Calculated properties

MACE-MPA-0 (machine-learned potential) predicts that hexagonal RuZn3 (space group P6_3/mmc) has a Voigt–Reuss–Hill shear modulus of 48.14 GPa, a Young's modulus (Voigt–Reuss–Hill average) of 129.2 GPa, an elastic stiffness constant C11 of 208.7 GPa, an elastic stiffness constant C12 of 111.6 GPa, an elastic stiffness constant C13 of 90.62 GPa and an elastic stiffness constant C33 of 221.2 GPa. r2SCAN-L gives Al2TaNbSe8 (space group Immm) a ΔE_f of -0.72 eV per atom. r²SCAN predicts that orthorhombic silver(I) phosphide (space group Pmmn) has a lowest zone-centre optic mode frequency (negative when imaginary) of -67.15 cm-1. WC gives K2SnWO6 (space group Fm-3m) a calculated energy gap of 2.86 eV.